Simulation summary

[RPBE//rev-vdW-DF2] reaction Al(C2H5)3* → Al(C2H5)2* + C2H5* on Al-terminated θ-CuAl2(001) precovered with 15.7 Al per nm², surface cell area 1.46 nm² (remark: the surface itself rearranges; no saddle, as the path falls straight to the products; the top lies below the separated reactants or products): energy of the proposed path's top above the adsorbed reactant = -0.09 eV, energy of the proposed path's top relative to the gas-phase reactant = -0.02 eV
[optB88-vdW//rev-vdW-DF2] reaction Mo(CH3)Cp2Cl* → MoCp2Cl* + CH3* on Mo(110) (remark: the same calculation in rev-vdW-DF2 missed its lab check; the barrier may be far too high, as the path may not begin at the reactant's lowest pose; no saddle was found on the path): energy of the proposed path's top above the adsorbed reactant = 0.38 eV
[RPBE//rev-vdW-DF2] HCl* → Cl* + H* on Rh(111) (remark: no saddle was found on the path; the reactant is unbound in this method, so this means little): energy of the proposed path's top above the adsorbed reactant = 0.00 eV
[rev-vdW-DF2] elementary step MoCl3* → MoCl2* + Cl* on Si-terminated MoSi2(10-11) (hexagonal phase) (remark: this method missed its lab check; the surface itself rearranges; no saddle, as the path falls straight to the products): energy of the proposed path's top above the adsorbed reactant = 0.29 eV
[optB88-vdW//rev-vdW-DF2] Zn(C2H5)F* dissociation to Zn(C2H5)* + F* at the (110) surface of tungsten (remark: the same calculation in rev-vdW-DF2 missed its lab check; an adsorbate has partly split; no saddle, as the path falls straight to the products; the top lies below the separated reactants or products): energy of the proposed path's top above the adsorbed reactant = -0.03 eV
[rev-vdW-DF2] the reaction IrF2* → IrF* + F* on Ir(211) (remark: this method missed its lab check; no saddle was found on the path): energy of the proposed path's top above the adsorbed reactant = 0.06 eV
[r2SCAN+rVV10//rev-vdW-DF2] HCO* dissociation to CO* + H* at the (0001) surface of ruthenium (remark: the same calculation in rev-vdW-DF2 missed its lab check; no saddle, as the path falls straight to the products; the top lies below the separated reactants or products): energy of the proposed path's top above the adsorbed reactant = -0.02 eV
[rev-vdW-DF2] cyclo[C(CH2CH3)(SiH)CHCHCHCH]* decomposition to adsorbed ethylcyclopentadienyl and SiH* over Si-terminated NiSi2(111) (remark: this method missed its lab check; no saddle, as the path falls straight to the products): energy of the proposed path's top above the adsorbed reactant = 0.46 eV